Calculated properties

At the transition-state theory with Eckart tunneling on PW6B95-D3(BJ)//ωB97X-D3(BJ) level, the gas-phase protonolysis AlH(CH3)2 + (CH3)2NNH2 → AlH(CH3N(CH3)NH)(CH3) + CH4 (remark: the same calculation in ωB97M-V missed its lab check on rates) shows a log10 of the bimolecular rate constant in cm³/(molecule·s) at 100 °C (high-pressure limit) of -17.1, a log10 of the bimolecular rate constant in cm³/(molecule·s) at 200 °C (high-pressure limit) of -16.8, a log10 of the bimolecular rate constant in cm³/(molecule·s) at 300 °C (high-pressure limit) of -16.6 and a log10 of the bimolecular rate constant in cm³/(molecule·s) at 400 °C (high-pressure limit) of -16.3.
At the LAK on r2SCAN geometries level, an In atom (bonded to 6 O at 2.11 to 2.59 Å) in In2O3 in the amorphous phase (defect-free, quenched sample 5) (remark: such values missed their lab check, which had only other elements; a learned potential made the glass) shows a ¹¹⁵In quadrupolar coupling constant C_Q of -207 MHz.
According to r2SCAN on HSE06 geometries, a pair made of a vanadium-on-Si substitution and interstitial H in 4H-SiC (4H polytype, charge -1, spin 1/2, on the hexagonal site of Si, about Cs symmetry, nucleus: C with 3 Si at 1.84 to 1.87 Å and 1 V at 2.00 Å, 2.0 Å from the atom with the most spin, mean of 2 alike) has a Voronoi spin population of the atom of -0.010 electrons.
According to transition-state theory on r2SCAN+rVV10, one N2 molecule in HfAl2O5 glass (at one cell's bottleneck, in a ring of 4 Al, 1 Hf and 5 O atoms, centred 1.92 Å from the nearest atom of the undisturbed glass, closest contact N to Hf 2.29 Å) (remark: not checked against measurements; a learned potential made the glass; for the intact gas, which may also react with the glass; uncertain by an order of magnitude or more; a real film may be far more permeable) has a log10(P in mol/m/s/Pa) for the given cell, dilute-gas regime, 25 °C of -87.9, a log10(P in mol/m/s/Pa) for the given cell, dilute-gas regime, 200 °C of -61.3 and a log10(P in mol/m/s/Pa) for the given cell, dilute-gas regime, 400 °C of -47.7.
According to rev-vdW-DF2, CH3 adsorbed on Si-terminated NbSi2(10-12) precovered with 3.9 Cl per nm² (1.53 nm² cell) (remark: this method missed its lab check on clean surfaces) has an adsorption energy E_ads (negative = bound) of -2.53 eV and a shift in adsorption energy vs. the clean surface (positive if weaker) of 0.03 eV.
At the G0W0@ωB97X-D3(BJ)//ωB97X-D3(BJ) level, gaseous SiF4(NH3) (name: amminetetrafluorosilicon) shows an electron binding energy of occupied level 1, numbered downward from the highest with degenerate levels taken together of 13.5 eV, an electron binding energy of occupied level 2, numbered downward from the highest with degenerate levels taken together of 14.4 eV, an electron binding energy of occupied level 3, numbered downward from the highest with degenerate levels taken together of 15.3 eV, an electron binding energy of occupied level 4, numbered downward from the highest with degenerate levels taken together of 15.7 eV, an electron binding energy of occupied level 5, numbered downward from the highest with degenerate levels taken together of 16.2 eV and an electron binding energy of occupied level 6, numbered downward from the highest with degenerate levels taken together of 17.9 eV.
At the r2SCAN+rVV10 level, Ta on Ge's site in Ge4Se3S in P-1 (an ordered alloy, on the 2i site with 1 S + 2 Se neighbours at a mean 2.53 Å) (remark: the spin is unsure) shows a N_unpaired (q = +3) of 0.0, a N_unpaired (q = +2) of 1, a N_unpaired (q = +1) of 2, a N_unpaired (q = 0) of 3, a N_unpaired (q = -1) of 2 and a N_unpaired (q = -2) of 1.
According to ωB97M-V/SMD//B3LYP-D4, the aqueous Sn(OH)2F-OSn(OH)3 + H2O2 reaction (Sn–O cleaved, etchant O–O bond preserved, SnO2 cluster model) (3 further explicit waters, etchant at 1 mol/L, an alternative to the lowest path found, a path on which the metal first binds the new group) (remark: this method missed its lab check; the metal has fewer neighbors than in many solids, so may react far more easily than its film; the metal may hold too few waters; ωB97M-V's barriers on metals are below measured ones; forms with a further bridge, which can be much lower, were left out) has a Gibbs energy of activation at 25 °C taken as the largest increase from the reactants or any preceding minimum of 63.7 kJ/mol.